Calculated properties

formula & symmetry & method & remark & result \\
\hline
ordered AgTe0.2Se0.8 & P-1 & r2SCAN & - & Ag-4d N(EF) per eV per Ag atom 0.016; Te-5s N(EF) per eV per Te atom 0.005; Te-5p N(EF) per eV per Te atom 0.45; Se-4p N(EF) per eV per Se atom 0.11 \\
Ce5Ga3 & I4/mcm & r2SCAN & - & net spin moment 0.78 Bohr magnetons per atom \\
Cs2AgF5 & P4/mmm & HSE06 & - & calculated E_gap 1.47 eV \\
CsKPuF6 & P-31c & r2SCAN+U & - & shortest Pu–F distance 2.16 Å; shortest K–F distance 2.66 Å; shortest Cs–F distance 3.03 Å \\
Na2TlIrCl8 & P2/m & r2SCAN+rVV10 & - & average QTAIM atomic volume of Na 8.9 Å3; average QTAIM atomic volume of Tl 19.6 Å3; average QTAIM atomic volume of Ir 14.7 Å3; average QTAIM atomic volume of Cl 29.6 Å3 \\
ScCoCu & Imma & r2SCAN & - & ρλ along the worst axis 16.6 ×10⁻¹⁶ Ω m²; spin polarization P of the electric current 35 % \\
BaRuV2O8 & P-3 & r2SCAN & - & effective mass of electrons in the (001) plane 4.1 m_0 \\
LaYSb & I4/mmm & r2SCAN+rVV10 & - & absorption cross section per unit volume of a small sphere in water from 400 to 700 nm 15 μm²/μm³; absorption cross section per unit volume of a small sphere in water from 700 to 1350 nm 9.0 μm²/μm³ \\
Li5Au6Sn & Immm & r2SCAN & - & absorption cross section per unit volume of a small sphere in water from 400 to 700 nm 14 μm²/μm³; absorption cross section per unit volume of a small sphere in water from 700 to 1350 nm 2.9 μm²/μm³ \\
Sr4Bi6Se13 & P21/m & r2SCAN shifted to the HSE06 gap+SOC & - & calculated excess of the optical onset over the energy gap 0.00 eV; photon energy at which the direct absorption coefficient reaches 10 μm⁻¹ 1.52 eV; α at 589 nm (direct transitions only) 39 per μm; ideal solar cell efficiency for a 0.5 μm thick absorber with direct absorption only 14.0 % \\
Y2FePt3Si4 & P-4m2 & r2SCAN & metallic, and in good metals electrons carry most of the heat & bulk/shear modulus ratio 2.49; longitudinal sound velocity 4.89 km/s; transverse speed of sound 2.50 km/s; average sound velocity 2.80 km/s; θD 326 K; minimum lattice thermal conductivity κ_min 0.84 W m⁻¹ K⁻¹ \\
BaInNbO5 & C2/c & r2SCAN & - & barium electric field gradient (Vzz) 17.8 ×10²¹ V/m²; η of the EFG at Ba 0.43; magnitude of e²qQ/h at the Ba site 102 MHz; highest pure quadrupole resonance frequency of barium 52.3 MHz; indium electric field gradient (Vzz) 4.07 ×10²¹ V/m²; η of the EFG at In 0.34 \\